Calculated properties

## Ag$_2$TiCl$_6$ (R-3)
RS-DDH results
computed E$_g$: 2.9 eV

## Ta2NbSe4 (Pm)
LDA results
computed E$_g$: 0.0 eV

## ScVTa$_2$O$_8$ (P2), under biaxial strain of -1.5% in the (001) plane
HSE06 results
computed E$_g$: 2.8 eV

## SrCuSBr (P4/nmm)
TPSS results
computed E$_g$: 0.6 eV

## C4H5NO4Se (P-1), +0.8% uniaxial strain along [010]
rVV10 results
computed E$_g$: 2.5 eV

## CsBi4Te6 (C2/m), +1% biaxial strain in the (100) plane
HSEsol results
computed E$_g$: 0.8 eV
measured: unstrained CsBi4Te6 (C2/m): band gap = 0.1 eV (approximate value)

## MnGa$_2$ (P4/mmm)
SCAN results
computed E$_g$: 0.0 eV

## C$_4$H$_{20}$Cl$_6$Ir$_2$O$_6$ (P-1), under biaxial strain of +0.8% in the (001) plane
HSE06+D3(BJ) results
computed E$_g$: 3.7 eV